r2SCAN+rVV10 run on CsPu2Br6 (space group C2/m) finished: nearest neighbours (Pu–Br) = 2.92 Å, nearest neighbours (Cs–Br) = 3.54 Å
r2SCAN meta-GGA run on Sc2Co2Ge (space group C2/c, No. 15) finished: nearest neighbours (Co–Co) = 2.22 Å, nearest neighbours (Co–Ge) = 2.42 Å, nearest neighbours (Sc–Co) = 2.71 Å
r2SCAN meta-GGA run on ordered Ta0.75Nb0.25 (space group Cmcm, No. 63) finished: nearest neighbours (Ta–Nb) = 2.85 Å, nearest neighbours (Ta–Ta) = 2.85 Å
r2SCAN+rVV10 run on Al2RhC4O4Cl7 (space group P-1, No. 2) finished: nearest neighbours (C–O) = 1.13 Å, nearest neighbours (Rh–C) = 1.95 Å, nearest neighbours (Al–Cl) = 2.11 Å
r2SCAN meta-GGA run on ScB12H12 (space group C2/c, No. 15) finished: nearest neighbours (B–H) = 1.18 Å, nearest neighbours (Sc–H) = 2.14 Å
r2SCAN meta-GGA run on ZrTaGa2 (space group Pnma, No. 62) finished: nearest neighbours (Ga–Ga) = 2.58 Å, nearest neighbours (Ta–Ga) = 2.71 Å, nearest neighbours (Zr–Ga) = 2.80 Å
r2SCAN meta-GGA run on Cs3Hg2F7 (space group I4/mmm, No. 139) finished: nearest neighbours (Hg–F) = 2.25 Å, nearest neighbours (Cs–F) = 2.94 Å
r2SCAN meta-GGA run on SrCaAl4O8 (space group Imm2, No. 44) finished: nearest neighbours (Al–O) = 1.74 Å, nearest neighbours (Ca–O) = 2.39 Å, nearest neighbours (Sr–O) = 2.59 Å
r2SCAN+rVV10 run on CdS (space group R3m, No. 160) finished: nearest neighbours (Cd–S) = 2.53 Å
r2SCAN meta-GGA run on IrPdSb (space group P4/nmm, No. 129) finished: nearest neighbours (Pd–Sb) = 2.59 Å, nearest neighbours (Ir–Sb) = 2.64 Å
r2SCAN+U run on monoclinic WO2 (space group P21/c) finished: nearest neighbours (W–O) = 1.99 Å
r2SCAN meta-GGA run on NbNi9Cu2 (space group P4/mmm, No. 123) finished: nearest neighbours (Ni–Cu) = 2.46 Å, nearest neighbours (Ni–Ni) = 2.47 Å, nearest neighbours (Nb–Ni) = 2.52 Å
r2SCAN meta-GGA run on LiBH4 phase III finished: nearest neighbours (B–H) = 1.21 Å, nearest neighbours (Li–H) = 2.00 Å
r2SCAN meta-GGA run on Ti3N2S (space group P63/mmc) finished: nearest neighbours (Ti–N) = 2.12 Å, nearest neighbours (Ti–S) = 2.46 Å
r2SCAN meta-GGA run on Na2Pd3S4 (space group Fddd, No. 70) finished: nearest neighbours (Pd–S) = 2.33 Å, nearest neighbours (Na–S) = 2.96 Å
r2SCAN meta-GGA run on MoFe4 (space group I4/m, No. 87) finished: nearest neighbours (Fe–Fe) = 2.49 Å, nearest neighbours (Mo–Fe) = 2.56 Å
r2SCAN+rVV10 run on KLiSnAs2 (space group C2/m) finished: nearest neighbours (Li–As) = 2.53 Å, nearest neighbours (Sn–As) = 2.60 Å, nearest neighbours (K–As) = 3.32 Å
r2SCAN meta-GGA run on Zr3Ni20B6 (space group Fm-3m, No. 225) finished: nearest neighbours (Ni–B) = 2.08 Å, nearest neighbours (Zr–Ni) = 2.50 Å
r2SCAN meta-GGA run on PbBi6O12 (space group R-3) finished: nearest neighbours (Pb–O) = 2.18 Å, nearest neighbours (Bi–O) = 2.20 Å
r2SCAN meta-GGA run on K2RuF5 (space group C2/m, No. 12) finished: nearest neighbours (Ru–F) = 1.98 Å, nearest neighbours (K–F) = 2.61 Å
r2SCAN+rVV10 run on GaBr3 (space group P2_1/c, No. 14) finished: nearest neighbours (Ga–Br) = 2.27 Å
r2SCAN+rVV10 run on Sn4SbSe3 (space group I4/mmm, No. 139) finished: nearest neighbours (Sn–Sb) = 3.00 Å, nearest neighbours (Sn–Se) = 3.00 Å
r2SCAN+rVV10 run on Na2(NH3)H2 (space group Cm) finished: nearest neighbours (N–H) = 1.02 Å, nearest neighbours (H–H) = 1.88 Å, nearest neighbours (Na–H) = 2.23 Å
r2SCAN+rVV10 run on Ag4AuTe5 (space group I4/m) finished: nearest neighbours (Au–Te) = 2.80 Å, nearest neighbours (Ag–Te) = 2.85 Å
r2SCAN+rVV10 run on Cs2MnTiTe4 (space group Fddd) finished: nearest neighbours (Ti–Te) = 2.62 Å, nearest neighbours (Mn–Te) = 2.70 Å, nearest neighbours (Cs–Te) = 3.89 Å
r2SCAN+rVV10 run on TlAgHgCl5 (space group C2/c, No. 15) finished: nearest neighbours (Ag–Cl) = 2.46 Å, nearest neighbours (Hg–Cl) = 2.47 Å, nearest neighbours (Tl–Cl) = 3.20 Å
r2SCAN meta-GGA run on MoNiSi (space group Pnma, No. 62) finished: nearest neighbours (Ni–Si) = 2.26 Å, nearest neighbours (Mo–Si) = 2.56 Å
r2SCAN meta-GGA run on RuRhSn4 (space group I4/mcm) finished: nearest neighbours (Ru–Sn) = 2.77 Å, nearest neighbours (Rh–Sn) = 2.83 Å
r2SCAN meta-GGA run on Sc6Mg3O (space group R-3m, No. 166) finished: nearest neighbours (Sc–O) = 2.23 Å, nearest neighbours (Mg–Mg) = 3.16 Å
r2SCAN+rVV10 run on C10H14Cl2CoN2O2 (space group P-1, No. 2) finished: nearest neighbours (H–O) = 0.98 Å, nearest neighbours (H–C) = 1.08 Å, nearest neighbours (N–C) = 1.34 Å, nearest neighbours (Co–O) = 2.08 Å, nearest neighbours (H–Cl) = 2.13 Å
r2SCAN+rVV10 run on InTiS2 (space group P3m1) finished: nearest neighbours (Ti–S) = 2.42 Å, nearest neighbours (In–S) = 2.80 Å
r2SCAN meta-GGA run on Na3LiPu3S8 (space group R-3m, No. 166) finished: nearest neighbours (Pu–S) = 2.67 Å, nearest neighbours (Li–S) = 2.75 Å, nearest neighbours (Na–S) = 2.88 Å